Calculated properties

We ran r²SCAN+rVV10 on hexagonal Cs₂NiBr₆ [P6₃mc, no. 186] (ISPIN = 1) and found that its density ρ is 4.71 g/cm3 and its cohesion energy is 2.85 eV/atom.